With DFT (r2SCAN), we obtain for GaPtTa6 in Pm-3, No. 200 a principal EFG component Vzz at the Ta site of -11.4 ×10²¹ V/m², a ηQ(Ta) of 0.10, a Ta NQCC (absolute value) of 872 MHz, a maximum tantalum nuclear quadrupole resonance (NQR) frequency of 187 MHz, a principal EFG component Vzz at the Pt site of 0.00 ×10²¹ V/m² and a principal EFG component Vzz at the Ga site of 0.00 ×10²¹ V/m².
With DFT (r2SCAN), we obtain for Ba5Ge2As in I4/mcm a principal EFG component Vzz at the Ge site of 11.7 ×10²¹ V/m², a ηQ(Ge) of 0.20, a Ge NQCC (absolute value) of 55.5 MHz, a maximum germanium nuclear quadrupole resonance (NQR) frequency of 9.23 MHz, a principal EFG component Vzz at the As site of 4.33 ×10²¹ V/m² and a ηQ(As) of 0.00.
With r2SCAN+U, we obtain for Mn4CaO8 in R-3m, No. 166 a principal EFG component Vzz at the Ca site of -6.07 ×10²¹ V/m², a ηQ(Ca) of 0.00, a Ca NQCC (absolute value) of 5.99 MHz and a maximum calcium nuclear quadrupole resonance (NQR) frequency of 1.28 MHz.
Calculations on UNaK2Br6 in P2_1/c, No. 14 with r2SCAN+U yield a principal EFG component Vzz at the K site of -0.73 ×10²¹ V/m², a ηQ(K) of 0.74, a K NQCC (absolute value) of 1.06 MHz, a maximum potassium nuclear quadrupole resonance (NQR) frequency of 0.577 MHz, a principal EFG component Vzz at the Na site of 0.11 ×10²¹ V/m² and a ηQ(Na) of 0.34.
With r2SCAN+rVV10, we obtain for C10H8CdClN3S in P-1, No. 2 a principal EFG component Vzz at the Cd site of -5.88 ×10²¹ V/m², a ηQ(Cd) of 0.84, a principal EFG component Vzz at the S site of 21.2 ×10²¹ V/m², a ηQ(S) of 0.21, a S NQCC (absolute value) of 35.5 MHz and a maximum sulfur nuclear quadrupole resonance (NQR) frequency of 17.9 MHz.
Calculations on Ac2O6S in C2/c, No. 15 with DFT (r2SCAN) yield a principal EFG component Vzz at the Ac site of -6.92 ×10²¹ V/m², a ηQ(Ac) of 0.37, a principal EFG component Vzz at the S site of 0.73 ×10²¹ V/m², a ηQ(S) of 0.36, a S NQCC (absolute value) of 1.22 MHz and a maximum sulfur nuclear quadrupole resonance (NQR) frequency of 0.622 MHz.
Calculations on Cd3AsCl3 in Pnma, No. 62 with r2SCAN+rVV10 yield a principal EFG component Vzz at the As site of 3.16 ×10²¹ V/m², a ηQ(As) of 0.46, an As NQCC (absolute value) of 23.7 MHz and a maximum arsenic nuclear quadrupole resonance (NQR) frequency of 12.3 MHz.
Calculations on KAlF4 in P4/mbm with DFT (r2SCAN) yield a principal EFG component Vzz at the K site of 0.46 ×10²¹ V/m², a ηQ(K) of 0.14, a K NQCC (absolute value) of 0.670 MHz, a maximum potassium nuclear quadrupole resonance (NQR) frequency of 0.336 MHz, a principal EFG component Vzz at the Al site of -2.31 ×10²¹ V/m² and a ηQ(Al) of 0.00.
Calculations on RuAgO3 in R-3c, No. 167 with DFT (r2SCAN) yield a principal EFG component Vzz at the Ag site of 0.70 ×10²¹ V/m², a ηQ(Ag) of 0.00, a principal EFG component Vzz at the Ru site of 5.79 ×10²¹ V/m², a ηQ(Ru) of 0.00, a Ru NQCC (absolute value) of 64.4 MHz and a maximum ruthenium nuclear quadrupole resonance (NQR) frequency of 19.3 MHz.
Calculations on Ru4TaSc3 in I4/mmm, No. 139 with DFT (r2SCAN) yield a principal EFG component Vzz at the Ta site of -1.34 ×10²¹ V/m², a ηQ(Ta) of 0.00, a Ta NQCC (absolute value) of 103 MHz, a maximum tantalum nuclear quadrupole resonance (NQR) frequency of 22.0 MHz, a principal EFG component Vzz at the Ru site of -0.57 ×10²¹ V/m² and a ηQ(Ru) of 0.39.
With DFT (r2SCAN), we obtain for Zn10Ni2Ca in Fmmm, No. 69 a principal EFG component Vzz at the Ca site of -1.56 ×10²¹ V/m², a ηQ(Ca) of 0.31, a Ca NQCC (absolute value) of 1.53 MHz, a maximum calcium nuclear quadrupole resonance (NQR) frequency of 0.326 MHz, a principal EFG component Vzz at the Ni site of -2.53 ×10²¹ V/m² and a ηQ(Ni) of 0.24.
Calculations on PdNi4La2Sb3 in P-4m2, No. 115 with DFT (r2SCAN) yield a principal EFG component Vzz at the La site of -0.46 ×10²¹ V/m², a ηQ(La) of 0.52, a La NQCC (absolute value) of 2.27 MHz, a maximum lanthanum nuclear quadrupole resonance (NQR) frequency of 0.472 MHz, a principal EFG component Vzz at the Pd site of 5.42 ×10²¹ V/m² and a ηQ(Pd) of 0.00.